- lead lanthanum oxide (Pb2La2O7) (space group Cmc21, #36): r2SCAN net spin moment 0.00 μ_B/atom
- PaHfTe4 (space group P2/m): r2SCAN+rVV10 (remark: the magnetic order is undecided) net spin moment 0.17 μ_B/atom
- platinum tin sulfide (Pt2SnS6) (space group P-31m, #162): r2SCAN+rVV10 net spin moment 0.00 μ_B/atom
- LaRe2Ni9 (space group R-3m): r2SCAN net spin moment 0.30 μ_B/atom
- ZrSc2As2Se2 (space group R-3m, #166): r2SCAN+rVV10 net spin moment 0.00 μ_B/atom
- SrAgP (space group P-6m2): r2SCAN net spin moment 0.00 μ_B/atom
- copper gallium aluminum selenide (Cu2GaAlSe4) (space group I-4, #82): r2SCANh net spin moment 0.00 μ_B/atom
- LiSr2Be2AlO6 (space group P-3m1): r2SCAN net spin moment 0.00 μ_B/atom
- barium cadmium tungsten oxide (Ba2CdWO6) (space group C2/m, #12): HSE06 net spin moment 0.00 μ_B/atom
- potassium rhodium oxide (KRh3O6) (space group P-31m, #162): r2SCAN (remark: the magnetic order is undecided) net spin moment 0.08 μ_B/atom
- cesium copper gold sulfide (CsCuAu2S2) (space group Cmcm, #63): r2SCAN+rVV10 net spin moment 0.00 μ_B/atom
- disodium hydrogen phosphate (space group P21, #4): r2SCAN net spin moment 0.00 μ_B/atom
- Co3TeO6 (space group C2/c): r2SCAN+U net spin moment 0.00 μ_B/atom
- cesium rubidium chloride (CsRb2Cl3) (space group I4/mmm, #139): r2SCAN+rVV10 net spin moment 0.00 μ_B/atom
- yttrium scandium germanide (YScGe) (space group R3m, #160): r2SCAN net spin moment 0.05 μ_B/atom
- beryllium silicon nitride (space group Pmc21, #26): PBE net spin moment 0.00 μ_B/atom